Calculated properties

Crystal  Case  Functional  Remark  Core-level Cr 2p3/2 binding-energy shift (relative to Cr bonded to 6 C in gaseous Cr(CO)6, after adding the adsorbate-free surface's work function) [eV]  Initial-state part of the Cr 2p3/2 shift (relative to Cr bonded to 6 C in gaseous Cr(CO)6, after adding the adsorbate-free surface's work function) [eV]  Final-state (screening) part of the Cr 2p3/2 shift (relative to Cr bonded to 6 C in gaseous Cr(CO)6, after adding the adsorbate-free surface's work function) [eV]
pristine NiAl(110)  Cr atom (bonded to 6 C) of intact adsorbed Cr(CO)6, adsorption density 1.08 nm⁻²  r2SCAN ΔSCF on r2SCAN+rVV10 geometries  not checked against measurements; at best metastable, as a reacted form is lower; less sure for a transition metal in a compound  -1.90  0.62  -2.52